First-principles data

With r2SCAN with HSE06 band edges, we obtain for ruthenium incorporated on the lithium sublattice (Ru_Li) in ferroelectric LiTaO3 (remark: less sure for a partly filled d or f shell; an unsure finite-size correction; the carriers may be the host's own; a charge may not be stable; the host's gap is unsure) a (5+/4+) level relative to the valence band maximum of 0.57 eV and a (5+/4+) level's depth below the conduction band minimum of 4.87 eV.